First-principles data

formula	case	functional	remark	result
amorphous In-Ga-Zn-O (In:Ga:Zn = 5:1:6)	O atom (bonded to 1 In and 3 Zn; 3.57 Å from the defect) at an O vacancy holding two H (charge +2; as one H on metal and a hydroxyl; the missing O was bonded to 2 In and 1 Ga; nearest metals Ga at 1.7 Å, In at 2.1 Å, Zn at 3.2 Å, In at 3.3 Å and Zn at 3.4 Å)	HSE06 on r²SCAN geometries	such values missed their lab check; a learned potential made the glass	¹⁷O C_Q 1.91 MHz
otherwise clean Si(001)-(2×1) surface	reaction SiH2Cl* → SiHCl* + H* (decomposition of an adsorbed fragment; the group's H moves to a surface Si atom that is three or more bonds from its site, and its Si atom bonds to a surface Si atom that is two bonds from its site) at the two atoms of one dimer (Ge-SiH2Cl and Ge-Cl), 2.36 nm² cell	transition-state theory on rev-vdW-DF2//r²SCAN+rVV10	r2SCAN+rVV10 missed its lab check on barriers; a lower path may exist; other bonds change too	base-10 logarithm of the barrier-crossing rate constant in s⁻¹ at 400 °C 1.7; base-10 logarithm of the barrier-crossing rate constant in s⁻¹ at 600 °C 4.1; base-10 logarithm of the barrier-crossing rate constant in s⁻¹ at 800 °C 5.7; base-10 logarithm of the barrier-crossing rate constant in s⁻¹ at 1000 °C 6.7